First-principles data

Within MACE-MPA-0 (machine-learned potential), Mn6SiGe (P4/mmm) is found to have a ΔH_mix relative to Mn₃Ge (Fm3̄m) and Mn₃Si (Fm3̄m) of 5.230 meV/atom.